When C₁₂H₁₆Cl₂AuN₄O₂ (space group #2) is calculated with r2SCAN+D3(BJ), the cell volume per atom is 10.0 A^3/atom. We ran vdW-DF-cx on MnCs₂F₆ (space group #164) ((0001) biaxial strain, ε = -2%) and found that its calculated E_gap is 2.40 eV. When ZnV2Se4 (space group C2/m) (+1.5% biaxial strain in the (001) plane) is calculated with DFT (LDA), the average DOS within approximately ±0.2 eV of the Fermi level is 0.525 states/eV per atom. When WNi7 (space group Fm-3m) is calculated with AM05, the average DOS within approximately ±0.2 eV of the Fermi level is 1.109 states/eV per atom and the maximum spin magnetic moment on a single atom is 0.003 Bohr magnetons. We ran MACE-MPA-0 (machine-learned potential) on CuPdPtFe (space group #119) and found that its K0 is 192 GPa. When CoRu₃WTi₃ (space group #99) is calculated with CHGNet 0.3.0 (machine-learned potential), the cell volume per atom is 14.4 A^3/atom. When Bi₂Ag₂O₂SSe (space group #99) is calculated with SevenNet-l3i5+D3(BJ) (machine-learned potential), the formation enthalpy is -0.71 eV/atom. We ran DFT-HSE06 on Bi₂Ca₅O₂ (space group #123) ((001) biaxial strain, ε = +1.2%) and found that its threshold energy for strong absorption (10 per micrometer) is 2.252 eV, its R(589 nm) is 27.43 %, its n(589 nm) is 3.158, its extinction coefficient at 589 nm is 0.342, its n(193 nm) is 0.963 and its extinction coefficient at 193 nm is 1.747. When Pt₄GeS₄Se (space group #160) is calculated with PET-OMat-S (machine-learned potential) (remark: without LO-TO splitting), the top zone-centre optical mode is 254 1/cm. When C₂₈H₂₄N₂O₄S₄ (space group #2) (at 2 gigapascals) is calculated with HSEsol, the calculated direct band gap is 1.746 eV. When C₂₂H₄F₈O₂ (space group #2) (at 2 gigapascals) is calculated with PET-MAD-S 1.6+D3(BJ) (machine-learned potential), the lowest q = 0 optical phonon frequency ν_opt (minus sign if imaginary) is 47.53 1/cm. When CaSbTe₃ (space group #148) is calculated with N12, the CBM effective mass is 0.52 mₑ. When Cu₃IrTa₄ (space group #47) (under uniaxial strain of +2.25% in the [010] direction) is calculated with DFT-r2SCAN, the first-shell Ir bond distance (max.) is 2.809 Å and the average lateral strain is -0.917 %. We ran rev-vdW-DF2 on RuMnSe₂ (space group #115) and found that its magnetization M is 0.52 Bohr magnetons per atom. When ZnAuSr₂ (space group #11) ((001) biaxial strain, ε = +1.5%) is calculated with DFT-r2SCAN, the first-shell Zn bond distance (max.) is 2.712 Å and the strain perpendicular to the (001) plane is -1.860 %. We ran DFT (LDA) on RbLiAuBr4 (space group Pmmm) and found that its average DOS within approximately ±0.2 eV of the Fermi level is 0.205 states/eV per atom.